Formula, System, Method, Remark, Result
V_O close to the interface of SiO2 with unstrained Si0.5Ge0.5(001), "0.1 Å into the Si0.5Ge0.5 from interface 1, total charge 0, reaction: Si-Si + H2 → Si-H + H-Si", r2SCAN + harmonic transition-state theory, one path at one site in one model; the reactants have a lower arrangement; only H's modes are counted; no tunnelling; not checked against measurements, KIE (kH/kD) of the forward reaction at 125 °C 3.0; KIE (kH/kD) of the forward reaction at 400 °C 2.3
Si DB with Si_2O backbonding near the HfSiO4/Si(001) interface, "0.7 Å into the Si from interface 1, the upper (001) face of Si against HfSiO4, total charge 0, reaction: Si-H → bare Si + H in a nearby bond", r2SCAN + harmonic transition-state theory, one path at one site in one model; only H's modes are counted; no tunnelling; the same calculation in HSE06 missed its lab check, KIE (kH/kD) of the forward reaction at 125 °C 1.8; KIE (kH/kD) of the forward reaction at 400 °C 1.6; KIE (kH/kD) of the reverse reaction at 125 °C 1.7; KIE (kH/kD) of the reverse reaction at 400 °C 1.5
Ge DB with Ge_2O backbonding near the Al2O3/Ge(001) interface, "0.3 Å into the Ge from interface 2, the lower (001) face of Ge against Al2O3, total charge 0, reaction: Ge-H + HF → Ge-F + H2", r2SCAN + harmonic transition-state theory, one path at one site in one model; the reactants have a lower arrangement; only H's modes are counted; no tunnelling; not checked against measurements, KIE (kH/kD) of the forward reaction at 125 °C 2.5; KIE (kH/kD) of the forward reaction at 400 °C 1.8
near-interface Ge dangling-bond defect backed by one Ge and two Si at SiO2 on relaxed Si0.75Ge0.25(001), "1.4 Å into the Si0.75Ge0.25 from interface 1, total charge 0, reaction: Ge• + HF → Ge-F + H", r2SCAN + harmonic transition-state theory, "one path at one site in one model; the released atom ends up bonded, not free; only H's modes are counted; no tunnelling; not checked against measurements", KIE (kH/kD) of the forward reaction at 125 °C 5.4; KIE (kH/kD) of the forward reaction at 400 °C 2.7; KIE (kH/kD) of the reverse reaction at 125 °C 2.6; KIE (kH/kD) of the reverse reaction at 400 °C 1.8
Ge_2Si≡Ge• centre near the interface of SiO2 on relaxed Si0.25Ge0.75(001), "0.5 Å into the Si0.25Ge0.75 from interface 2, total charge 0, reaction: Ge• + NH3 → Ge-NH2 + H", r2SCAN + harmonic transition-state theory, "one path at one site in one model; the bonds that change differ from those named; the released atom ends up bonded, not free; the reactants have a lower arrangement; only H's modes are counted; no tunnelling; not checked against measurements", KIE (kH/kD) of the forward reaction at 125 °C 5.8; KIE (kH/kD) of the forward reaction at 400 °C 2.8
a regular Si-O bond near the interface of SiO2 on the polar faces of 4H-SiC (model 4), "1.4 Å into the amorphous SiO2 from interface 1, the Si face, (0001), of 4H-SiC against SiO2, total charge 0, reaction: Si-O + H2O → Si-OH + H-O", r2SCAN + harmonic transition-state theory, one path at one site in one model; only H's modes are counted; no tunnelling; not checked against measurements, KIE (kH/kD) of the forward reaction at 125 °C 3.8; KIE (kH/kD) of the forward reaction at 400 °C 2.4; KIE (kH/kD) of the reverse reaction at 125 °C 3.3; KIE (kH/kD) of the reverse reaction at 400 °C 2.2
"regular Ga–O bond, near-interface, Al2O3 on GaN(0001)", "0.1 Å into the amorphous Al2O3 from interface 1, the Ga face, (0001), of GaN against Al2O3, total charge 0, reaction: among the atoms of Ga-O + HF, a step that breaks Ga-O, Al-F, O-H and Al-F and forms Ga-F, O-H, O-Al and O-Al", r2SCAN + harmonic transition-state theory, one path at one site in one model; a more direct path may be much lower; only H's modes are counted; no tunnelling; not checked against measurements, KIE (kH/kD) of the forward reaction at 125 °C 1.9; KIE (kH/kD) of the forward reaction at 400 °C 1.6; KIE (kH/kD) of the reverse reaction at 125 °C 1.8; KIE (kH/kD) of the reverse reaction at 400 °C 1.5
O vacancy in the vicinity of the a-SiO2/a-Y2O3 interface, "1.3 Å into the amorphous Y2O3 from interface 1, total charge 0, reaction: among the atoms of the O vacancy + H2, a step that breaks Y-O, Y-H, Y-O and Y-H and forms Y-H, Y-O, Y-H and Y-H", r2SCAN + harmonic transition-state theory, "one path at one site in one model; a more direct path may be much lower; an end point may not be fully relaxed; more than one step, with one saddle converged; only H's modes are counted, with one too many at the saddle; no tunnelling; not checked against measurements", KIE (kH/kD) of the forward reaction at 125 °C 1.0; KIE (kH/kD) of the forward reaction at 400 °C 1.0
"dangling bond on an As atom back-bonded to one As, one Ga and one In, near the interface between Al2O3 and In0.5Ga0.5As(001) terminated by As", "1.3 Å into the In0.5Ga0.5As from interface 1, the upper As-terminated (001) face of In0.5Ga0.5As against Al2O3, total charge 0, reaction: As-H + NH3 → As-NH2 + H2", r2SCAN + harmonic transition-state theory, "one path at one site in one model; may include a change elsewhere in the stack; only H's modes are counted, with one too many at the saddle; no tunnelling; not checked against measurements", KIE (kH/kD) of the forward reaction at 125 °C 1.6; KIE (kH/kD) of the forward reaction at 400 °C 1.3; KIE (kH/kD) of the reverse reaction at 125 °C 0.7; KIE (kH/kD) of the reverse reaction at 400 °C 1.0
missing O atom near the interface of a Si4O5N2 film on Si(001), "1.9 Å into the amorphous Si4O5N2 from interface 1, total charge 0, reaction: Si-Si + HF → Si-F + H-Si", r2SCAN + harmonic transition-state theory, one path at one site in one model; only H's modes are counted; no tunnelling; not checked against measurements, KIE (kH/kD) of the forward reaction at 125 °C 3.0; KIE (kH/kD) of the forward reaction at 400 °C 2.1; KIE (kH/kD) of the reverse reaction at 125 °C 2.8; KIE (kH/kD) of the reverse reaction at 400 °C 1.9
an N dangling bond (backed by two Si) near the interface of nitrided SiO2 on Si(110), "0.3 Å into the amorphous SiO2 from interface 2, total charge 0, reaction: N-H + H′2 → N-H′ + HH′", r2SCAN + harmonic transition-state theory, one path at one site in one model; only H's modes are counted; no tunnelling; the same calculation in HSE06 missed its lab check, KIE (kH/kD) of the forward reaction at 125 °C 3.0; KIE (kH/kD) of the forward reaction at 400 °C 2.3; KIE (kH/kD) of the reverse reaction at 125 °C 3.0; KIE (kH/kD) of the reverse reaction at 400 °C 2.3
O vacancy in the vicinity of the a-SiO2/a-Al2O3 interface, "5.2 Å into the amorphous Al2O3 from interface 1, total charge +2, reaction: H in the O vacancy + H on a nearby anion → the vacancy + H2", r2SCAN + harmonic transition-state theory, "one path at one site in one model; an end point may not be fully relaxed; may include a change elsewhere in the stack; only H's modes are counted, with one too many at the saddle; no tunnelling; not checked against measurements", KIE (kH/kD) of the forward reaction at 125 °C 1.2; KIE (kH/kD) of the forward reaction at 400 °C 1.1; KIE (kH/kD) of the reverse reaction at 125 °C 1.1; KIE (kH/kD) of the reverse reaction at 400 °C 1.2
regular Si-O bond in the near-interface region of SiO2 on the polar surfaces of GaN, "1.4 Å into the amorphous SiO2 from interface 2, the N face, (000-1), of GaN against SiO2, total charge 0, reaction: Si-O + H2 → Si-H + H-O", r2SCAN + harmonic transition-state theory, one path at one site in one model; the bonds that change differ from those named; may include a change elsewhere in the stack; only H's modes are counted; no tunnelling; not checked against measurements, KIE (kH/kD) of the forward reaction at 125 °C 1.1; KIE (kH/kD) of the forward reaction at 400 °C 1.6; KIE (kH/kD) of the reverse reaction at 125 °C 3.5; KIE (kH/kD) of the reverse reaction at 400 °C 2.4
non-defective Al-O bond near the Al2O3-on-Si(001) interface, "1.8 Å into the amorphous Al2O3 from interface 1, the upper (001) face of Si against Al2O3, total charge 0, reaction: Al-O + H2 → Al-H + H-O", r2SCAN + harmonic transition-state theory, "one path at one site in one model; only H's modes are counted, with one too many at the saddle; no tunnelling; not checked against measurements", KIE (kH/kD) of the forward reaction at 125 °C 0.9; KIE (kH/kD) of the forward reaction at 400 °C 1.1; KIE (kH/kD) of the reverse reaction at 125 °C 1.7; KIE (kH/kD) of the reverse reaction at 400 °C 1.2
a Si dangling bond (backed by three Si) near the interface of HfO2 on Si(001), "0.7 Å into the Si from interface 2, the lower (001) face of Si against HfO2, total charge -1, reaction: Si-H → H in one of that atom's back bonds", r2SCAN + harmonic transition-state theory, "one path at one site in one model; a carrier stays in the bands, so the reacting atoms have another charge; only H's modes are counted; no tunnelling; the same calculation in HSE06 missed its lab check", KIE (kH/kD) of the forward reaction at 125 °C 1.5; KIE (kH/kD) of the forward reaction at 400 °C 1.4; KIE (kH/kD) of the reverse reaction at 125 °C 1.5; KIE (kH/kD) of the reverse reaction at 400 °C 1.4